formula, space group, case, expt., method, remark, result
Al4ZrTiO10, Amm2, -, -, DFT-HSE06, -, computed E_gap 4.87 eV
Ru2Mn, P-3m1, -, -, DFT-PBEsol, not the ground state, "Fermi-surface average of v_F 3.117 10⁵ m/s; spin polarisation of the electronic states near the Fermi level 2.35 %; largest local spin magnetic moment μ_spin 2.489 μB; MCA energy density (+ easy axis, − easy plane) 0.754 MJ/m³; orbital part of the moment on the most strongly magnetic element 0.042 μB"
Rb5CuBiP, R3m, -, -, SevenNet-l3i5 (machine-learned potential), -, softest optical mode frequency at q = 0 (negative if unstable) 36.46 cm^-1
ZnGa3AsTe4, P1, -, -, PET-OMAD-S (machine-learned potential), -, softest optical mode frequency at q = 0 (negative if unstable) 42.09 cm^-1
SnZrTi2O8, P422, -, -, DFT-r2SCAN, -, ρ_calc 5.715 g/cm^3; mean nearest-neighbour distance 1.927 Å; length of lattice vector a 5.076 Å; lattice parameter c 4.890 Å; mean distance d_avg of the 8 nearest atoms from the Sn site 2.190 Å
IrCu5, Cmmm, using the IrNi5 cell parameters, -, DFT-PBEsol, -, mean nearest-neighbour distance 2.464 Å; mean distance d_avg of the 12 nearest atoms from the Cu site 2.498 Å
Ti3VC2P2, P-3m1, "ε_[0001] = +2.4%, uniaxial", -, DFT-r2SCAN, -, cell volume per atom 12.3 Å³ per atom
YIn5AlN7, R3m, +2% (0001) biaxial strain, -, DFT-HSE06, -, computed smallest direct gap 1.556 eV
stannite Cu2HgSiTe4, I-42m, "ε_[100] = -2%, uniaxial", -, DFT-r2SCAN, -, cell volume per atom 27.9 Å³ per atom
Ba5AgZn4, P4/mmm, -, -, DFT-PBEsol, without LO-TO splitting, highest Γ-point phonon frequency 104 cm^-1
Sc6Ru3Pd2, Immm, -, -, SevenNet-l3i5 (machine-learned potential), without LO-TO splitting, highest Γ-point phonon frequency 251 cm^-1
LaPdZn, Pnma, "ε_[001] = +2%, uniaxial", -, DFT-HSE06, -, average DOS within approximately ±0.4 eV of the Fermi level 0.486 states/eV per atom; energy difference ΔE with respect to the unstrained lattice 1.394 meV/atom; uniaxial stress (tension positive) 0.987 GPa
P13C2, R-3m, -, -, DFT-PBEsol, -, softest optical mode frequency at q = 0 (negative if unstable) -151.8 cm^-1
Pb5SnSe6, P-3m1, -, -, N12-SX, -, computed E_gap 0.67 eV
Pt2Si, I4/mmm, +1.2% biaxial strain in the (100) plane, "unstrained Pt2Si (I4/mmm): density = 16.268 g/cm³ (X-ray); unstrained Pt2Si (α, ZrH2 type, I4/mmm): a = 3.933, c = 5.91 Å (at 34 at.% Si)", DFT-r2SCAN, -, lattice parameter c 6.036 Å; ρ_calc 14.84 g/cm^3; mean nearest-neighbour distance 2.466 Å; shortest Si nearest-neighbour distance 2.466 Å; maximum first-shell bond length around silicon 2.496 Å; strain along the (100) plane normal -1.396 %
Ni4Ru5Cu, P4/mmm, -, -, DFT-PBEsol, -, cell volume per atom 12.0 Å³ per atom
Mn2FeSi, I4/mmm, -, -, DFT-PBEsol, doubtful, length of lattice vector a 3.903 Å; lattice parameter c 11.20 Å; ρ_calc 7.545 g/cm^3; mean nearest-neighbour distance 2.385 Å
SrCF, C2/m, -, -, DFT-r2SCAN, -, G_H 19.62 GPa; Hill-averaged Young's modulus 52.87 GPa; Hill-averaged Poisson ratio 0.347; v_L (polycrystal) 4.758 km/s; polycrystalline transverse sound velocity 2.302 km/s
Na2Li2MgZnTe4, Cm, "+3.6% uniaxial strain along [010], other dimensions held", -, PET-OMAD-S (machine-learned potential), -, energy difference ΔE with respect to the unstrained lattice 5.156 meV/atom; uniaxial stress (tension positive) 1.661 GPa
ZnNi5, Cmmm, -, -, DFT-r2SCAN, doubtful, cell volume per atom 10.8 Å³ per atom
BiNbO4, I41/amd, -, -, PET-MAD-S 1.6 (machine-learned potential), -, softest optical mode frequency at q = 0 (negative if unstable) 25.23 cm^-1
La2Pd2Tl, P4/mbm, -, -, optB88-vdW, doubtful, average DOS within approximately ±0.2 eV of the Fermi level 0.568 states/eV per atom
Sc3S4, C2/m, -, -, DFT-r2SCAN, -, shortest Sc nearest-neighbour distance 2.544 Å; maximum first-shell bond length around scandium 2.632 Å
Mn2FeGaN, P4/mmm, -, -, DFT-r2SCAN, -, cell volume per atom 12.1 Å³ per atom
Kr, Fm-3m, at 1.5 GPa, -, PBEsol+D3, -, cell volume per atom 35.7 Å³ per atom
KSrSiO3F, P-6m2, -, -, B3LYP, -, computed E_gap 4.85 eV
MoWFe2As4, Pm, -, -, vdW-DF2, doubtful: it includes the strain energy of another functional's geometry, ΔE_f 0.18 eV atom⁻¹
In4GaP4Bi, R3m, -2% (0001) biaxial strain, -, DFT-r2SCAN, -, average DOS within approximately ±0.2 eV of the Fermi level 0.145 states/eV per atom; energy difference ΔE with respect to the unstrained lattice 7.934 meV/atom; average in-plane stress (tensile positive) -2.292 GPa
KHI2, R-3m, -, -, BEEF-vdW, without LO-TO splitting, highest Γ-point phonon frequency 637 cm^-1
BaCa3Se4, P4/mmm, -, -, DFT-r2SCAN, -, computed E_gap 2.39 eV
Sn2Nb2O7, C2/m, -, -, SevenNet-0 (machine-learned potential), -, cell volume per atom 15.0 Å³ per atom
FeCo3Pd, Imm2, -, -, DFT-PBEsol, -, ΔE_f 0.06 eV atom⁻¹